Computed values

optB88-vdW run on YPt3As (space group I4mm) finished: density of states within about 0.4 eV of the Fermi energy = 0.436 states/eV per atom
DFT (r2SCAN) run on ordered PbZr0.5Ti0.5O3 (space group Pmm2), F_O defect (next to 2 Ti), dopant: F, 16.7% finished: net spin magnetisation per cell = 0.969 μ_B, max. atomic spin moment m_s = 0.861 μ_B
DFT (r2SCAN) run on Sc3ZrPd12 (space group P4/mmm), Vac_Sc× defect (site 2 of 2), 32-atom supercell, referenced to the pure elements finished: formation energy = 5.04 eV
DFT (r2SCAN) run on ordered CdSe0.5Te0.5 (space group Pmc2_1), As_Se defect, 1-in-8 replacement finished: computed widest band gap in the vicinity of the Fermi level = 0.938 eV, computed HOMO-LUMO gap = 0.000 eV
hybrid DFT (HSE06) run on ordered Cd0.4Hg0.4Zn0.2S(0 1 0) (space group Cm), slab thickness = 8.1 Å finished: mean nearest-neighbour distance = 2.414 Å, slab thickness between the outermost nuclei = 6.611 Å, separation of the closest pair of atoms = 2.271 Å
DFT (PBEsol) run on NiAl2 (space group I4/mmm) finished: average volume per atom = 14.8 A^3/atom
DFT (r2SCAN) run on Pd2Si (space group P-62m) finished: density of states within about 0.4 eV of the Fermi energy = 0.221 states/eV per atom
hybrid DFT (HSE06) run on Rb2NaP (space group P6_3/mmc) finished: computed minimum direct energy gap = 0.843 eV, hole effective mass m_h* harmonically averaged over directions = 1.044 m0
SevenNet-l3i5 (machine-learned potential) run on V12Al3Sn (space group Fm-3) (remark: doubtful: the cell and its end members may not have kept one structure) finished: alloy formation enthalpy from the Pm-3n parent compounds V3Sn and V3Al = -16.62 meV/atom
MACE-MPA-0 (machine-learned potential) run on TiVMoCo (space group F-43m) (remark: without LO-TO splitting) finished: highest phonon wavenumber at q = 0 (without LO–TO splitting) = 215 cm^-1
hybrid DFT (HSE06) run on ZrSnS4 (space group P21) finished: average volume per atom = 21.7 A^3/atom
optB88-vdW run on PdN2O6 (space group P2_1/c), 2D sheet, 2-layer finished: computed band gap = 1.53 eV
DFT (r2SCAN) run on Ca3Pt2In3(10-10) (space group P-62m), slab thickness = 19.1 Å finished: computed band gap = 0.00 eV
DFT (r2SCAN) run on MgRuGa2(0 1 0) (space group P2_1/c), slab thickness = 3.7 Å finished: density of states within about 0.2 eV of the Fermi energy = 0.559 states/eV per atom
DFT (PBEsol) run on NaBa4B3N6 (space group Im-3m), O_N defect, 1-in-12 replacement finished: substitution energy E_sub = -1.59 eV
DFT-LDA run on SrCrNiP2 (space group I-4m2) finished: density of states within about 0.2 eV of the Fermi energy = 0.610 states/eV per atom
DFT-LDA run on Cs3As2Cl9 (space group P-3m1), Ba_Cs defect (site 2 of 2), 1-in-6 replacement (remark: doubtful) finished: computed widest band gap in the vicinity of the Fermi level = 1.490 eV
vdW-DF2 run on Cd4Zn3S5Te2 (space group R3m), Te_Cd× defect (site 2 of 4), supercell of 42 atoms finished: computed HOMO-LUMO gap = 0.000 eV
DFT (PBEsol) run on MnFe3Co2(0 1 0) (space group Cmmm), slab thickness = 6.0 Å finished: magnetic moment = 2.02 μB per atom
DFT (PBEsol) run on WCr7 (space group R-3m), Vac_Cr× defect (next to 7 Cr and 1 W), supercell of 32 atoms finished: density of states within about 0.4 eV of the Fermi energy = 0.804 states/eV per atom
hybrid DFT (HSE06) run on ordered Y3Ta0.5Nb0.5O7 (space group C2/m), Vac_O× defect (site 4 of 5), supercell of 44 atoms finished: average outward movement of the atoms coordinating the defect site = 0.096 Å, max. displacement of host atoms = 0.191 Å
r²SCAN+rVV10 run on HfPd2In (space group P4/mmm) finished: density of states within about 0.4 eV of the Fermi energy = 0.455 states/eV per atom
DFT (r2SCAN) run on YGeBi (space group Cmcm), Vac_Y× defect, supercell of 30 atoms finished: average outward movement of the atoms coordinating the defect site = -0.035 Å, max. displacement of host atoms = 0.236 Å
DFT (PBEsol) run on Y3Bi2S (space group P-3m1), Mo_Bi defect, 1-in-8 replacement finished: density of states within about 0.4 eV of the Fermi energy = 0.457 states/eV per atom
HSE12s run on orthorhombic tungsten diphosphide, Li_W defect, 1-in-12 replacement finished: density of states within about 0.4 eV of the Fermi energy = 0.153 states/eV per atom
TASK run on Pd2AuSe3 (space group P-3m1), Bi substituting for Au, 1 in 6 finished: density of states within about 0.4 eV of the Fermi energy = 0.216 states/eV per atom
DFT (r2SCAN) run on Mn3Co4Si (space group I4/mmm), As substituting for Si, 1 in 4 finished: density of states within about 0.4 eV of the Fermi energy = 0.553 states/eV per atom, spin polarization near the Fermi level = 65.89 %, net spin magnetisation per cell = 53 μ_B, max. atomic spin moment m_s = 3.262 μ_B
PET-OMat-S+D3(BJ) (machine-learned potential) run on Co3IrSb4P4 (space group P1) finished: transverse wave speed c_T in a polycrystalline solid = 3.307 km/s, elastic-constant Debye temperature T_D = 428.3 K
vdW-DF-cx run on BaFe2Se4 (space group I4/m), (101) surface, 8.6 Å film (remark: not the ground state; doubtful) finished: workfunction = 4.67 eV
r²SCAN+D3(BJ)-ATM run on Sr3Lu4O9 (space group R3), neutral Lu vacancy (site 4 of 4), 32-atom cell finished: net spin magnetisation per cell = 3 μ_B, max. atomic spin moment m_s = 0.455 μ_B
DFT (r2SCAN) run on magnesium acetylide (MgC2), (110) slab, thickness ≈ 14 Å finished: computed minimum direct energy gap = 2.649 eV
TASK run on TaSnSe4 (space group C2/m), sheet, 2 layers finished: computed band gap = 0.00 eV